Crystal; Symmetry; Theory; Clamped-ion permittivity ε∞ computed with the r2SCAN functional; experiment
alpha-boron oxide; -; r2SCAN; 2.69; -
LaI2Br; Cmcm, no. 63; r2SCAN; 4.60; -
SrBeSbH; P3m1, no. 156; r2SCAN; 8.58; -
Ba2GaTaO6; Fm-3m; r2SCAN; 4.49; -
Rb6ZnS4; P63mc; r2SCAN; 3.49; -
cubic zinc selenide; -; r2SCAN; 6.39; electronic permittivity 6.1 (300 K)
beta-silver tetraiodomercurate; -; r2SCAN; 5.24; -
ZrSnN2; R3m, no. 160; r2SCAN; 9.72; -
Cs2(NO2)Cl; Pmm2, no. 25; r2SCAN; 2.57; -
La4O4SeS; P-3m1, no. 164; r2SCAN; 5.02; -
KTl2BiCl6; R-3, no. 148; r2SCAN; 3.31; -
CaSbS2Br; Pnma, no. 62; r2SCAN; 6.33; -
Rb2Nb2OSe5; P2_1, no. 4; r2SCAN; 5.73; -
bismuth scandate; R3c, no. 161; r2SCAN; 5.44; -
VO2F·H2O; Cm, no. 8; r2SCAN; 3.27; -
Na5Br2Cl3; R-3m, no. 166; r2SCAN; 2.55; -